Relaxed structures from a DFT study of an ordered monolayer of the sulfonic acid C6H6O3S (R-SO3H → RSO3* + ½ H2, R = phenyl) on bare Ni(111)

They can include metastable forms, forms that only their symmetry keeps from distorting, and reference structures, such as a clean host or a free molecule. Many lattices were held, and may come from another functional. Learned potentials proposed many of the starting structures, and made any amorphous part.

A slab (12 C, 10 H, 32 Ni, 6 O and 2 S atoms, net moment 21.2 μB), relaxed in rev-vdW-DF2 with the first 16 atoms held:
62
Lattice="-7.3508 4.244 0 -2.4503 -4.244 0 0 0 30" pbc="T T F"
Ni -2.45 -2.829 1
Ni -6.126 -0.707 1
Ni -3.675 -0.707 1
Ni -1.225 -0.707 1
Ni -7.351 1.415 1
Ni -4.901 1.415 1
Ni -2.45 1.415 1
Ni -6.126 3.537 1
Ni -4.901 -1.415 3.001
Ni -2.45 -1.415 3.001
Ni -8.576 0.707 3.001
Ni -6.126 0.707 3.001
Ni -3.675 0.707 3.001
Ni -1.225 0.707 3.001
Ni -7.351 2.829 3.001
Ni -4.901 2.829 3.001
Ni -3.672 -2.108 5.021
Ni -7.349 0 5.033
Ni -4.914 -0.007 5.019
Ni -2.448 -0.001 5.03
Ni -0.012 -0.007 5.023
Ni -8.561 2.113 5.025
Ni -6.123 2.137 5.021
Ni -3.661 2.112 5.02
Ni -4.852 -2.818 7.048
Ni -2.449 -2.83 6.959
Ni -6.138 -0.756 7.045
Ni -8.609 -0.673 7.049
Ni -3.708 -0.676 7.041
Ni -7.303 1.428 7.048
Ni -4.899 1.413 6.954
Ni -1.236 -0.755 7.052
O -4.398 -2.92 9.107
O -6.452 -1.103 9.101
O -1.55 -1.102 9.102
O -8.75 -0.224 9.093
O -3.857 -0.235 9.081
O -6.843 1.331 9.093
S -7.345 0.003 9.514
S -2.461 -0.005 9.514
C -7.353 0.009 11.278
C -2.483 -0.008 11.278
H -2.922 -3.465 11.401
H -4.485 -0.802 11.379
H -7.68 2.141 11.377
H -4.573 2.122 11.403
C -7.562 1.217 11.95
C -7.181 -1.197 11.962
C -3.622 -0.453 11.951
C -1.346 0.434 11.961
C -3.622 -0.443 13.348
C -7.596 1.208 13.345
C -7.215 -1.187 13.357
C -1.361 0.434 13.355
H -2.931 -3.46 13.898
H -4.508 -0.789 13.884
H -7.75 2.147 13.881
H -4.631 2.12 13.901
C -7.421 0.012 14.047
C -2.497 0 14.047
H -7.445 0.012 15.14
H -2.503 0.008 15.14

A slab (12 C, 10 H, 32 Ni, 6 O and 2 S atoms, net moment 21.3 μB), relaxed in rev-vdW-DF2 with the first 16 atoms held:
62
Lattice="-2.4503 8.488 0 -4.9006 0 0 0 0 30" pbc="T T F"
Ni -4.901 1.415 1
Ni -2.45 1.415 1
Ni -3.675 3.537 1
Ni -1.225 3.537 1
Ni -4.901 5.659 1
Ni -2.45 5.659 1
Ni -6.126 7.781 1
Ni -3.675 7.781 1
Ni -3.675 0.707 3.001
Ni -1.225 0.707 3.001
Ni -4.901 2.829 3.001
Ni -2.45 2.829 3.001
Ni -6.126 4.951 3.001
Ni -3.675 4.951 3.001
Ni -4.901 7.073 3.001
Ni -2.45 7.073 3.001
Ni -2.452 0.018 5.003
Ni -0.016 0.009 5.021
Ni -4.895 4.224 5.019
Ni -2.446 4.237 5.045
Ni -6.119 6.365 4.977
Ni -3.658 6.36 4.998
Ni -3.688 2.128 5.086
Ni -1.231 2.119 5.06
Ni -4.887 5.656 6.924
Ni -6.133 7.789 6.932
Ni -2.409 5.711 7.024
Ni -3.707 7.747 7.011
Ni -4.906 1.379 7.109
Ni -2.48 1.419 7.081
Ni -1.186 3.521 7.052
Ni -3.667 3.568 7.112
O -4.197 7.492 8.981
O -2.565 1.305 9.104
O -1.146 3.595 9.071
O -1.991 5.9 9.083
O -3.569 4.015 9.18
O -5.065 0.86 9.393
S -2.216 4.499 9.529
S -1.53 0.357 9.574
H -6.036 7.418 10.958
C -1.811 0.121 11.305
H -5.221 3.337 11.31
C -2.126 4.5 11.293
H -3.91 5.704 11.507
C -5.365 7.848 11.708
H -4.951 1.211 11.88
C -5.987 3.818 11.922
C -3.114 5.165 12.025
C -0.925 0.664 12.233
C -5.577 7.651 13.071
C -5.957 3.775 13.318
C -3.07 5.111 13.417
H -6.426 7.053 13.398
C -1.161 0.47 13.596
H -5.146 3.246 13.821
H -3.843 5.619 13.995
C -4.711 8.214 14.015
C -2.05 4.407 14.065
H -0.465 0.885 14.329
H -4.89 8.055 15.082
H -2.024 4.364 15.157

A slab (12 C, 10 H, 32 Ni, 6 O and 2 S atoms, net moment 21.2 μB), relaxed in rev-vdW-DF2 with the first 16 atoms held:
62
Lattice="-7.3508 4.244 0 -2.4503 -4.244 0 0 0 30" pbc="T T F"
Ni -2.45 -2.829 1
Ni -6.126 -0.707 1
Ni -3.675 -0.707 1
Ni -1.225 -0.707 1
Ni -7.351 1.415 1
Ni -4.901 1.415 1
Ni -2.45 1.415 1
Ni -6.126 3.537 1
Ni -4.901 -1.415 3.001
Ni -2.45 -1.415 3.001
Ni -8.576 0.707 3.001
Ni -6.126 0.707 3.001
Ni -3.675 0.707 3.001
Ni -1.225 0.707 3.001
Ni -7.351 2.829 3.001
Ni -4.901 2.829 3.001
Ni -3.685 -2.117 5.04
Ni -7.337 -0.001 5.015
Ni -4.906 -0.014 5.047
Ni -2.457 0.002 5.046
Ni -0.011 0 4.997
Ni -8.568 2.119 5.011
Ni -6.113 2.123 4.981
Ni -3.666 2.116 5.068
Ni -8.571 -0.674 6.944
Ni -2.435 -2.834 6.962
Ni -1.2 -0.715 7.022
Ni -7.325 1.437 6.993
Ni -4.913 1.414 6.992
Ni -4.886 -2.822 7.123
Ni -6.16 -0.742 7.134
Ni -3.705 -0.707 7.067
O -6.567 1.649 8.846
O -1.264 -0.95 8.979
O -3.716 -0.625 9.084
O -6.473 -0.749 9.18
O -2.219 1.281 9.326
S -2.389 -0.165 9.554
S -7.077 0.515 9.701
O -8.517 0.459 9.857
H -4.555 1.7 10.486
H -4.264 -1.417 11.332
C -2.308 -0.52 11.279
C -6.384 0.868 11.296
H -2.753 -3.979 11.408
C -5.117 1.448 11.388
C -3.382 -1.143 11.915
C -1.131 -0.188 11.957
H -8.132 0.149 12.331
C -7.139 0.584 12.436
H -6.058 -2.071 12.734
C -4.599 1.725 12.652
C -3.285 -1.399 13.283
C -1.051 -0.462 13.32
C -6.603 0.862 13.694
H -4.115 -1.879 13.805
C -5.332 1.43 13.803
H -0.139 -0.213 13.87
C -2.128 -1.056 13.985
H -7.187 0.638 14.591
H -4.911 1.646 14.789
H -2.059 -1.265 15.056

A slab (12 C, 10 H, 40 Ni, 6 O and 2 S atoms, net moment 26.1 μB), relaxed in rev-vdW-DF2 with the first 20 atoms held:
70
Lattice="-7.3508 -4.244 0 1.2251 -6.366 0 0 0 30" pbc="T T F"
Ni -6.126 -9.195 1
Ni -4.901 -7.073 1
Ni -2.45 -7.073 1
Ni -6.126 -4.951 1
Ni -3.675 -4.951 1
Ni -1.225 -4.951 1
Ni -4.901 -2.829 1
Ni -2.45 -2.829 1
Ni 0 -2.829 1
Ni -1.225 -0.707 1
Ni -6.126 -7.781 3.001
Ni -3.675 -7.781 3.001
Ni -4.901 -5.659 3.001
Ni -2.45 -5.659 3.001
Ni 0 -5.659 3.001
Ni -6.126 -3.537 3.001
Ni -3.675 -3.537 3.001
Ni -1.225 -3.537 3.001
Ni -2.45 -1.415 3.001
Ni 0 -1.415 3.001
Ni -4.898 -8.495 4.988
Ni -6.136 -6.37 5.015
Ni -3.662 -6.37 4.997
Ni -1.214 -6.387 5.045
Ni -4.911 -4.238 5.023
Ni -2.449 -4.23 5.009
Ni 0 -4.241 4.997
Ni 0 -0.025 5.034
Ni -3.678 -2.124 5.057
Ni -1.235 -2.129 5.083
Ni -6.135 -9.208 6.948
Ni -4.894 -7.082 6.936
Ni -3.665 -4.95 6.949
Ni -1.222 -4.953 6.962
Ni -3.731 -9.197 7.056
Ni 0.017 -7.057 7.127
Ni -2.45 -7.024 7.074
Ni -6.077 -4.973 7.061
Ni -2.469 -2.855 7.111
Ni 0.008 -2.888 7.062
O -4.004 -8.923 9.114
O -2.52 -6.959 9.134
O -5.795 -5.273 9.109
O 0.072 -2.988 9.091
O -2.792 -2.893 9.167
O -0.881 -0.693 9.242
S -2.695 -8.372 9.551
S 0.253 -1.589 9.561
H -5.921 -7.828 11.212
C -2.719 -8.371 11.316
C -7.003 -5.958 11.319
H -4.312 -4.137 11.392
H -2.375 -6.248 11.461
H 0.502 -6.236 11.651
C -6.344 -7.063 11.869
C -2.529 -7.178 12.015
C -4.15 -3.224 11.972
C -0.209 -0.714 12.118
C -6.251 -7.164 13.257
C -2.537 -7.211 13.41
C -4.152 -3.24 13.367
C -0.109 -0.832 13.505
H -5.734 -8.018 13.7
H -4.32 -4.182 13.894
H -2.387 -6.286 13.972
C -2.729 -8.42 14.084
H 0.673 -6.431 14.145
C -6.811 -6.175 14.073
H -2.73 -8.439 15.176
H -6.743 -6.264 15.16

A slab (12 C, 10 H, 40 Ni, 6 O and 2 S atoms, net moment 26 μB), relaxed in rev-vdW-DF2 with the first 20 atoms held:
70
Lattice="1.2251 10.61 0 -4.9006 0 0 0 0 30" pbc="T T F"
Ni -2.45 1.415 1
Ni 0 1.415 1
Ni -3.675 3.537 1
Ni -1.225 3.537 1
Ni -2.45 5.659 1
Ni 0 5.659 1
Ni -3.675 7.781 1
Ni -1.225 7.781 1
Ni -2.45 9.903 1
Ni 0 9.903 1
Ni -3.675 0.707 3.001
Ni -1.225 0.707 3.001
Ni -2.45 2.829 3.001
Ni 0 2.829 3.001
Ni -3.675 4.951 3.001
Ni -1.225 4.951 3.001
Ni -2.45 7.073 3.001
Ni 0 7.073 3.001
Ni -3.675 9.195 3.001
Ni -1.225 9.195 3.001
Ni -0.003 0.009 5.006
Ni -3.681 2.118 5.048
Ni -1.233 2.103 5.026
Ni -2.455 4.233 5.005
Ni 0.011 4.239 5.047
Ni -3.691 6.359 5.037
Ni -1.224 6.363 5.029
Ni -2.458 8.468 5.025
Ni 0.005 8.47 5.019
Ni -1.228 10.603 4.99
Ni -2.465 9.893 6.948
Ni 0.012 9.883 6.948
Ni -2.447 1.352 7.047
Ni -1.23 3.519 6.96
Ni -2.458 5.643 6.959
Ni -1.231 7.81 7.047
Ni -0.03 1.398 7.082
Ni -3.653 3.547 7.091
Ni -0.037 5.623 7.098
Ni -3.651 7.767 7.093
O -2.589 1.065 9.088
O -0.075 1.602 9.144
O -1.109 8.101 9.061
O -3.331 3.437 9.157
O -0.37 5.735 9.182
O -3.624 7.576 9.21
S -3.613 2.031 9.548
S -0.091 7.142 9.564
C -3.578 1.995 11.312
C -0.23 7.214 11.324
H -2.55 0.096 11.39
H -1.749 5.674 11.379
H 0.317 3.902 11.458
H -3.642 8.771 11.496
C -3.008 0.902 11.969
C -4.156 3.06 12.009
C -1.154 6.381 11.964
C 0.541 8.142 12.03
C -1.298 6.48 13.348
C -3.024 0.881 13.365
C -4.162 3.023 13.403
C 0.383 8.23 13.414
H -2.573 0.037 13.894
H -2.019 5.839 13.861
H 0.291 3.85 13.961
H 0.987 8.945 13.978
C -3.599 1.936 14.079
C -0.532 7.401 14.071
H -3.604 1.915 15.172
H -0.648 7.473 15.156

A slab (12 C, 10 H, 40 Ni, 6 O and 2 S atoms, net moment 26 μB), relaxed in rev-vdW-DF2 with the first 20 atoms held:
70
Lattice="1.2251 10.61 0 -4.9006 0 0 0 0 30" pbc="T T F"
Ni -2.45 1.415 1
Ni 0 1.415 1
Ni -3.675 3.537 1
Ni -1.225 3.537 1
Ni -2.45 5.659 1
Ni 0 5.659 1
Ni -3.675 7.781 1
Ni -1.225 7.781 1
Ni -2.45 9.903 1
Ni 0 9.903 1
Ni -3.675 0.707 3.001
Ni -1.225 0.707 3.001
Ni -2.45 2.829 3.001
Ni 0 2.829 3.001
Ni -3.675 4.951 3.001
Ni -1.225 4.951 3.001
Ni -2.45 7.073 3.001
Ni 0 7.073 3.001
Ni -3.675 9.195 3.001
Ni -1.225 9.195 3.001
Ni -0.007 0.009 5.024
Ni -3.681 2.111 5.05
Ni -1.23 2.102 5.044
Ni -2.446 4.23 4.997
Ni -3.684 6.348 5.006
Ni -1.215 6.357 5.032
Ni -2.454 8.473 5.009
Ni -0.02 8.47 5.019
Ni -1.231 10.605 4.999
Ni 0.013 4.239 5.056
Ni -2.444 5.653 6.947
Ni -3.647 3.547 7.046
Ni -1.216 3.534 6.974
Ni -3.69 7.777 6.964
Ni -2.47 9.877 6.966
Ni 0.002 9.865 6.973
Ni -2.438 1.335 7.059
Ni -0.024 1.393 7.124
Ni 0.006 5.66 7.126
Ni -1.254 7.787 7.111
O -3.221 3.486 8.996
O -2.545 1.099 9.116
O 0.156 5.908 9.097
O -1.615 7.604 9.053
O -0.01 1.708 9.217
S -3.524 2.13 9.541
H 0.958 8.797 9.52
S -0.883 6.609 9.921
C 0.857 8.617 10.596
O -1.749 5.725 10.665
C 0.017 7.61 11.075
H -2.632 10.142 11.132
C -3.377 2.325 11.283
H -0.017 3.857 11.324
H -1.781 0.874 11.455
C -3.318 9.381 11.505
C -4.194 3.276 11.903
C -2.424 1.582 11.983
C -0.134 7.374 12.443
H -0.819 6.594 12.779
C -3.451 9.155 12.878
C -4.053 3.469 13.276
C 0.587 8.159 13.345
C -2.308 1.783 13.36
H -2.871 9.757 13.583
H 0.219 4.207 13.78
H -1.567 1.212 13.923
C -3.118 2.723 14.002
H 0.476 7.986 14.418
H -3.018 2.882 15.078

A slab (12 C, 10 H, 40 Ni, 6 O and 2 S atoms, net moment 24.4 μB), relaxed in rev-vdW-DF2 with the first 20 atoms held:
70
Lattice="-7.3508 -4.244 0 1.2251 -6.366 0 0 0 30" pbc="T T F"
Ni -6.126 -9.195 1
Ni -4.901 -7.073 1
Ni -2.45 -7.073 1
Ni -6.126 -4.951 1
Ni -3.675 -4.951 1
Ni -1.225 -4.951 1
Ni -4.901 -2.829 1
Ni -2.45 -2.829 1
Ni 0 -2.829 1
Ni -1.225 -0.707 1
Ni -6.126 -7.781 3.001
Ni -3.675 -7.781 3.001
Ni -4.901 -5.659 3.001
Ni -2.45 -5.659 3.001
Ni 0 -5.659 3.001
Ni -6.126 -3.537 3.001
Ni -3.675 -3.537 3.001
Ni -1.225 -3.537 3.001
Ni -2.45 -1.415 3.001
Ni 0 -1.415 3.001
Ni -4.883 -8.488 5.026
Ni -3.681 -6.373 5.046
Ni -1.234 -6.372 4.99
Ni -2.461 -4.258 5.002
Ni 0.018 -4.238 4.961
Ni -1.242 -2.133 5.006
Ni 0.004 -0.021 5.026
Ni -6.119 -6.35 5.052
Ni -4.921 -4.248 5.099
Ni -3.678 -2.128 5.055
Ni -6.094 -9.214 6.939
Ni -1.14 -4.918 6.949
Ni -0.002 -2.818 6.964
Ni -1.254 -0.734 6.989
Ni -4.949 -7.082 7.07
Ni -2.434 -7.062 7.078
Ni -3.692 -4.961 7.062
Ni -2.451 -2.892 7.057
Ni -4.901 -2.836 7.109
Ni -6.175 -4.961 7.282
C -0.493 -5.549 8.8
C -1.374 -6.708 8.897
C -0.999 -4.21 8.881
C -2.798 -6.473 8.974
C -3.312 -5.116 9.022
C -2.406 -3.996 8.987
O -3.527 -9.027 9.074
O -5.239 -7.316 9.05
H 0.548 -5.675 9.098
O -6.839 -5.232 9.191
H -0.301 -3.417 9.188
H -0.946 -7.613 9.335
H -2.772 -3.079 9.449
H -4.267 -4.962 9.532
S -3.928 -7.704 9.657
S -6.67 -4.916 10.696
O -6.013 -9.972 10.978
O -3.863 -7.675 11.088
O -5.312 -5.134 11.151
H -0.876 -6.948 11.547
C -0.363 -1.877 11.499
H -6.114 -7.566 11.7
C -1.706 -1.575 11.769
C 0.182 -3.108 11.871
C -2.522 -2.543 12.359
C -0.642 -4.061 12.476
H -3.572 -2.319 12.547
C -1.993 -3.792 12.697
H -0.208 -5.019 12.764
H -2.642 -4.549 13.145

A slab (6 C, 5 H, 24 Ni, 3 O and 1 S atoms, net moment 15 μB), relaxed in rev-vdW-DF2 with the first 12 atoms held:
39
Lattice="-7.3508 0 0 0 -4.244 0 0 0 30" pbc="T T F"
Ni -4.901 -2.829 1
Ni -2.45 -2.829 1
Ni 0 -2.829 1
Ni -6.126 -0.707 1
Ni -3.675 -0.707 1
Ni -1.225 -0.707 1
Ni -6.126 -3.537 3.001
Ni -3.675 -3.537 3.001
Ni -1.225 -3.537 3.001
Ni -4.901 -1.415 3.001
Ni -2.45 -1.415 3.001
Ni 0 -1.415 3.001
Ni -4.905 -4.239 4.997
Ni -0.014 -4.232 5.044
Ni -6.142 -2.12 5.025
Ni -3.674 -2.118 4.996
Ni -2.438 0 5.025
Ni -1.212 -2.111 5.061
Ni -4.892 -2.819 6.991
Ni -2.489 -2.813 6.988
Ni -6.102 -0.695 6.984
Ni -3.701 -0.701 6.99
Ni -7.333 -2.814 7.125
Ni -1.25 -0.691 7.112
O -7.153 -2.941 9.075
O -1.331 -0.611 9.058
H -3.37 -3.54 9.287
S -0.583 -3.899 9.944
C -3.155 -2.969 10.199
H -5.161 -2.186 10.373
C -1.88 -3.016 10.771
C -4.164 -2.231 10.817
O -7.078 -0.264 10.934
C -1.608 -2.374 11.98
C -3.895 -1.566 12.016
H -0.61 -2.428 12.417
H -4.685 -0.975 12.488
C -2.628 -1.649 12.6
H -2.423 -1.128 13.538

A slab (6 C, 5 H, 24 Ni, 3 O and 1 S atoms, net moment 15.7 μB), relaxed in rev-vdW-DF2 with the first 12 atoms held:
39
Lattice="-1.2251 6.366 0 -4.9006 0 0 0 0 30" pbc="T T F"
Ni -4.901 1.415 1
Ni -2.45 1.415 1
Ni -3.675 3.537 1
Ni -1.225 3.537 1
Ni -4.901 5.659 1
Ni -2.45 5.659 1
Ni -3.675 0.707 3.001
Ni -1.225 0.707 3.001
Ni -4.901 2.829 3.001
Ni -2.45 2.829 3.001
Ni -3.675 4.951 3.001
Ni -1.225 4.951 3.001
Ni -4.901 0.007 5.01
Ni -2.452 0.008 5.011
Ni -1.225 2.104 5.037
Ni -4.894 4.231 5.012
Ni -2.459 4.23 5.013
Ni -3.675 2.118 5.061
Ni -1.225 3.546 6.967
Ni -4.91 5.644 6.969
Ni -2.443 5.639 6.971
Ni -4.917 1.386 7.086
Ni -2.434 1.382 7.079
Ni -3.678 3.573 7.101
O -4.886 1.391 9.142
O -2.451 1.383 9.131
O -3.67 3.541 9.179
S -3.662 2.105 9.569
C -3.653 2.082 11.332
H -2.216 0.473 11.431
H -5.08 3.702 11.462
C -2.855 1.151 12.002
C -4.472 2.984 12.018
C -2.885 1.127 13.397
C -4.489 2.946 13.411
H -2.259 0.412 13.937
H -5.128 3.642 13.961
C -3.699 2.02 14.099
H -3.715 1.997 15.192

A slab (6 C, 5 H, 24 Ni, 3 O and 1 S atoms, net moment 15.6 μB), relaxed in rev-vdW-DF2 with the first 12 atoms held:
39
Lattice="-1.2251 6.366 0 -4.9006 0 0 0 0 30" pbc="T T F"
Ni -4.901 1.415 1
Ni -2.45 1.415 1
Ni -3.675 3.537 1
Ni -1.225 3.537 1
Ni -4.901 5.659 1
Ni -2.45 5.659 1
Ni -3.675 0.707 3.001
Ni -1.225 0.707 3.001
Ni -4.901 2.829 3.001
Ni -2.45 2.829 3.001
Ni -3.675 4.951 3.001
Ni -1.225 4.951 3.001
Ni -4.897 0.01 5.029
Ni -3.683 2.122 5.043
Ni -1.219 2.112 5.014
Ni -4.888 4.232 5.024
Ni -2.453 4.231 5.018
Ni -3.674 6.364 4.993
Ni -2.452 1.386 6.978
Ni -1.222 3.54 6.973
Ni -2.45 5.649 6.983
Ni -4.897 5.653 6.988
Ni -4.915 1.392 7.124
Ni -3.658 3.542 7.118
O -5.171 1.622 9.059
O -3.484 3.413 9.074
H -5.408 5.069 9.506
S -4.249 2.446 9.938
C -0.9 4.66 10.443
O -3.423 1.629 10.791
H -2.265 6.294 10.768
C -5.338 3.433 10.928
C -1.87 5.355 11.163
C -0.884 2.919 12.148
C -2.342 4.84 12.373
H -0.499 1.964 12.513
C -1.836 3.636 12.872
H -3.118 5.38 12.922
H -2.207 3.238 13.819
